First-principles data

At the PBEsol on HSE06 geometries level, the vacancy–hydrogen complex (V_Hf–H_i) in zircon-type HfSiO4 (charge 0, spin 1/2, about C1 symmetry, nucleus: Hf with 8 O at 2.11 to 2.27 Å, 4.17 Å from the atom with the most spin) (remark: this charge is never the stable one; the isotropic part lacks core polarization) shows an isotropic ¹⁷⁷Hf hyperfine coupling a of -1.56 MHz and an axial ¹⁷⁷Hf hyperfine coupling b (A∥ = a + 2b) of 0.18 MHz. According to optB88-vdW//r2SCAN+rVV10, the reaction O-H* + Ru(EtCp)(dmpd) → O-Ru(EtCp)* + Hdmpd (Ru(EtCp)(dmpd) = (2,4-dimethylpentadienyl)(ethylcyclopentadienyl)ruthenium) at a full inhibitor layer of acetic acid (bound by AcOH + OH* → C2H3O2* + H2O; 3.4 per nm²) on a-SiO2 (4.1 OH/nm²) (1.45 nm² supercell) (remark: not checked against measurements; one patch of a glass that a learned potential made; the slab has a lower form) has a reaction energy (from the separated reactants to the adsorbed products) of 0.37 eV and a reaction energy (from the separated reactants to the separated products) of 1.22 eV. At the ωB97X-D3(BJ) level, gaseous SeCl3 (name: selenium trichloride) shows a Hirshfeld charge on the Se atom of 0.37 e, a least positive Hirshfeld charge on one Cl atom of -0.17 e, a most positive Hirshfeld charge on one Cl atom of -0.02 e, a Hirshfeld spin population on the Se atom of 0.48, a lowest Hirshfeld spin population on one Cl atom of 0.05 and a highest Hirshfeld spin population on one Cl atom of 0.23. At the rev-vdW-DF2//r2SCAN+rVV10 level, the reaction N-H* + MoO2Cl2 → N-MoO2Cl* + HCl at a full inhibitor layer of CF3C2H4SH (bound by CF3C2H4SH + NH2* → C3H4SF3* + NH3; 3.4 per nm²) on amorphous Si3N4, surface groups: 4.3 NH2/nm² + 4.3 NH/nm² (1.16 nm² supercell) (remark: not checked against measurements; its edge-sharing tetrahedra may be unusually reactive; one patch of a glass that a learned potential made; the slab has a lower form) shows a reaction energy (from the separated reactants to the adsorbed products) of 0.84 eV. According to r2SCAN+rVV10//rev-vdW-DF2, the reaction Ru(CH3C(O)CHC(CH2)O)* → Ru* + CH3C(O)CHC(CH2)O* on Ru(0001) (remark: the same calculation in rev-vdW-DF2 missed its lab check) has an activation barrier from the adsorbed reactant of 0.51 eV. According to HSE06-D3(BJ)//r2SCAN+rVV10, the etch step *Hf + *OH + HF(g) + H2O(g) → *Hf-F + H2O(g) + H2O(g) (HF turning OH into H2O, with H2O as the proton's relay) on hydroxylated HfO2(-111) in the monoclinic phase, with terminal OH at 2.3 per nm², bridging OH at 2.3 per nm² and H2O at 2.3 per nm² (1.31 nm² surface cell) (remark: not checked against measurements) has a co-adsorption energy of both molecules before reaction (negative if bound) of -1.66 eV, a reaction energy (from the separated reactants to the separated products) of -0.30 eV, a reaction energy (from the separated reactants to the separated products, at the best site found) of -0.45 eV and a reaction energy (from the separated reactants to the adsorbed products, before desorption) of -2.12 eV. According to ωB97M-V//r2SCAN+rVV10, the reaction RuCpEt(CO)2 → Ru(C5H5)Et(CO)* + CO (RuCpEt(CO)2 = dicarbonyl(cyclopentadienyl)(ethyl)ruthenium) on a-Al2O3 (7.2 OH/nm²) (1.11 nm² supercell) (remark: r2SCAN+rVV10 missed its lab check on barriers; one patch of a glass that a learned potential made; the slab has a lower form) has a transition-state energy (relative to the separated reactants) of 1.02 eV. According to rev-vdW-DF2, CH2CCC(ads) → CH2C(ads) + C2(ads) on mixed-terminated (Co/Si) CoSi(100) (remark: not checked against measurements) has a reaction energy (each species adsorbed separately) of 0.65 eV. According to DFT (r2SCAN), an O atom (of a hydroxyl; neighbours Zn at 2.03 Å (which has 4 O), Ga at 2.08 Å (5 O), In at 2.51 Å (5 O); H at 0.978 Å; 0.98 Å from the defect) at interstitial H (charge -1; as a hydroxyl; nearest metals Zn at 2.4 Å, Ga at 2.5 Å, Zn at 2.6 Å, In at 2.8 Å and In at 3.0 Å) in amorphous 5:1:6 indium-gallium-zinc oxide (remark: such values missed their lab check; a learned potential made the glass; it may ionize in a larger cell; metals trap two of the electrons, and in HSE06 such forms are almost never as stable as charge +1) has a quadrupole coupling C_Q of ¹⁷O of -6.18 MHz and a field-gradient asymmetry η of 0.39. According to HSE06 ΔSCF on r2SCAN geometries, the O atom (of those within 4 Å) whose 1s level changes most at interstitial H (charge -1) in amorphous InGaZnO4 with a low mass density of 5.24 g cm⁻³ (remark: not checked against measurements; a learned potential made the glass; without the cell's charged background, about 0.2 eV higher per unit of positive charge; some sites aren't minima in HSE06; some sites include a lasting rearrangement of the glass; most sites probably have a lower form) has a core-level O 1s binding-energy shift (relative to its element's mean in the defect-free film, mean over 32 sites) of -0.36 eV, a core-level O 1s binding-energy shift (relative to its element's mean in the defect-free film, lowest of 32 sites) of -1.52 eV, a core-level O 1s binding-energy shift (relative to its element's mean in the defect-free film, highest of 32 sites) of 0.49 eV, a core-level O 1s binding-energy shift (relative to its element's mean in the defect-free film, mean over the 4 sites where it's bonded to 2 Ga and 1 Zn) of -0.08 eV, a core-level O 1s binding-energy shift (relative to its element's mean in the defect-free film, mean over the 4 sites where it's bonded to 1 Ga and 2 Zn) of -0.39 eV and a core-level O 1s binding-energy shift (relative to its element's mean in the defect-free film, mean over the 3 sites where it's bonded to 1 In and 2 Ga) of -0.02 eV. At the DLPNO-CCSD(T)/CBS//B3LYP-D4 plus ωB97M-V/SMD solvation level, the aqueous cleavage of the Si-Si bond of Si(OH)3-SiH3 (a cluster model of silicon) by NH3 (3 further explicit waters, etchant at 1 mol/L, an alternative to the lowest path found, associative path) (remark: this method missed its lab check) shows a Gibbs energy barrier at 25 °C (largest rise from the reactants or any minimum reached first) of 108.2 kJ/mol. According to PBE0-D3(BJ)//ωB97X-D3(BJ), the gas-phase dissociative electron attachment e⁻ + CrO2Br → CrOBr + O⁻ (remark: not checked against measurements; the double hybrid and the other functionals disagree) has a thermochemical threshold energy at 0 K of 2.85 eV. According to hybrid DFT (HSE06), antimony substituting for gallium in GaN (charge +1, spin 1/2, about C3v symmetry, nucleus: Ga with 4 N at 1.92 to 1.97 Å, 3.88 Å from the atom with the most spin, mean of 6 alike) has a quadrupole coupling eQVzz/h of ⁶⁹Ga of 13.0 MHz, a field-gradient asymmetry η of 0.63, a net spin on the atom (in its Voronoi cell) of 0.002 electrons and a net p spin on the atom (in its PAW sphere) of -0.001 electrons. According to DFT-PBEsol, Sn-substituted perovskite CaTiO3 (6 Sn on Ti sites per 8 formula units) (one SQS supercell relaxed to zero stress, P21 symmetry, pseudocubic a ≤ b ≤ c) (remark: the same calculation in r2SCAN+rVV10 missed its lab check) has a soft-mode frequency along a of 195 cm-1, a soft-mode frequency along b of 115 cm-1, a soft-mode frequency along c of 201 cm-1, a soft-mode share of the ionic permittivity along a of 0.12, a soft-mode share of the ionic permittivity along b of 0.20 and a soft-mode share of the ionic permittivity along c of 0.16. At the ωB97M-V//ωB97X-D3(BJ) level, the gas-phase dissociation SeCl(SH)⁻ → SeCl + SH⁻ (remark: not checked against measurements) shows a dissociation energy at 0 K of 1.90 eV. According to rev-vdW-DF2, a cluster of 4 Cu atoms on the bare MgO(100) surface (most stable configuration found, no reaction with the surface) (remark: the same calculation in r2SCAN+rVV10 missed its lab check) has a binding energy per atom against isolated adatoms (positive if bound) of 1.06 eV, an energy to detach one atom as an isolated adatom of 1.73 eV, an energy per atom relative to the bulk metal of 1.49 eV, a binding energy per atom against free atoms (positive if bound) of 2.11 eV and an energy to split into adsorbed clusters of 2 and 2 atoms of 1.05 eV.